First-principles data

| formula | space group | case | functional | remark | result |
|---|---|---|---|---|---|
| Cu2ZnHfS4 | I-4, No. 82 | - | DFT-PBE | doubtful | hole mass (harmonic mean over directions) 0.836 m_e |
| BaSrZr2O6 | P4/mmm | +0.75% biaxial strain in the (001) plane | PBE0@PBE | - | calculated smallest direct gap 6.052 eV |
| Al3NPAs | P3m1, No. 156 | (0001) in-plane biaxial strain of +2% | DFT-PBEsol | - | strain normal to the (0001) plane -1.008 % |
| NaAuHg | P-6m2, No. 187 | - | RPBE | without LO-TO splitting | highest zone-center phonon frequency 166 cm⁻¹ |